Calculated properties

TaNbGe4 [C2/m, no. 12], neutral tantalum-on-niobium antisite (Ta_Nb), 48-atom supercell, elemental reference states
functional: PBEsol
E_form: 0.29 eV

CrAl3, (0001) surface slab, approximately 9 Å thick, with Zn on the outermost Al sites
functional: HSE12s
remark: doubtful
work function φ: 4.28 eV

CuMgP2O7 [C2/c, no. 15]
functional: HSE06
ΔEf: -2.28 eV per atom

D019 WCo3 [P63/mmc], Pt substituting for Co, 1 in 18
functional: PBEsol
substitution energy: -0.03 eV

B2 ScPd, indium-for-palladium substitution (In_Pd), on 1 of 16 sublattice sites
functional: rMS-RPBEl
mean density of states in a window of roughly ±0.4 eV centred on EF: 0.632 states/eV per atom

NaCd2InS4 [I-42m], (100) surface, 6.0 Å film
functional: PBEsol
surface energy σ: 0.54 J m⁻²

ScSe2 [C2/m], (001) surface, 20.9 Å film
functional: BLYP
remark: doubtful: it includes the strain energy of another functional's geometry
surface energy σ: 0.16 J m⁻²

Au8In [C2/m, no. 12]
functional: r2SCAN
bulk modulus B: 142 GPa

trititanium aluminide [P6_3/mmc, no. 194], yttrium-for-titanium substitution (Y_Ti), on 1 of 18 sublattice sites
functional: PBEsol
substitution energy: 1.25 eV

Sc8Te [P-62m, no. 189]
functional: r2SCAN
mean density of states in a window of roughly ±0.2 eV centred on EF: 0.983 states/eV per atom

V2CdCl6 [C2/m, no. 12], two-dimensional (2D) nanosheet, 1-layer slab
functional: HISS
remark: not the ground state
calculated energy band gap: 4.68 eV

Ca2La3Ir2 [C2/m, no. 12]
functional: r2SCAN
ΔEf: -0.54 eV per atom

TaPtAl [F-43m, no. 216]
functional: LDA
calculated maximum bandgap in the neighbourhood of the Fermi energy: 0.484 eV
calculated ε(lowest unoccupied) − ε(highest occupied): 0.484 eV

VWTaC3 [P3m1], (11-20) surface, 9.2 Å film
functional: rev-vdW-DF2
mean density of states in a window of roughly ±0.2 eV centred on EF: 0.432 states/eV per atom

La2Zn3Ga4Sn [C222, no. 21], lutetium-for-lanthanum substitution (Lu_La), on 1 of 6 sublattice sites
functional: PBEsol
substitution energy: 1.24 eV

In7Te [Fm-3m, no. 225], neutral indium self-interstitial (In_i), cell size N_atoms = 32
functional: PBEsol
mean density of states in a window of roughly ±0.4 eV centred on EF: 0.435 states/eV per atom

La2WO6 [P2_1/c, no. 14], sulfur-for-oxygen substitution (S_O) (site 2 of 3), on 1 of 24 sublattice sites
functional: HISS
calculated maximum bandgap in the neighbourhood of the Fermi energy: 4.156 eV
calculated ε(lowest unoccupied) − ε(highest occupied): 4.156 eV

Cu2CdSnTe4 [I-42m, no. 121], lead-for-cadmium substitution (Pb_Cd), on 1 of 4 sublattice sites
functional: r2SCAN
cell spin magnetic moment: 0.000 μ_B
largest atomic spin magnetic moment: 0.000 μ_B

InGeGaTe3 [P3m1, no. 156]
functional: PBEsol
mean density of states in a window of roughly ±0.4 eV centred on EF: 0.382 states/eV per atom

Pt3PdSe8, neutral Se vacancy (next to 1 Pd and 2 Pt) in a sheet, 48-atom cell
functional: HSEsol
calculated maximum bandgap in the neighbourhood of the Fermi energy: 0.718 eV
calculated ε(lowest unoccupied) − ε(highest occupied): 0.718 eV

Hf3Ti2N5 [I4/mmm], neutral H interstitial, 50-atom cell, from the pure elements
functional: r2SCAN
E_form: 1.79 eV

Sr3CaGe2O8 [Amm2, no. 38]
functional: WC
remark: doubtful: it includes the strain energy of another functional's geometry
ΔEf: -2.61 eV per atom

Ni2InSn [Pmm2, no. 25], neutral tin-site vacancy (V_Sn) (site 2 of 3), 24-atom supercell, elemental reference states
functional: MS1
remark: doubtful: it includes the strain energy of another functional's geometry
E_form: 2.79 eV

SrMgAg5 [I-4m2, no. 119], (100) slab, thickness t = 7.2 Å
functional: r2SCAN
remark: doubtful
mean density of states in a window of roughly ±0.2 eV centred on EF: 0.353 states/eV per atom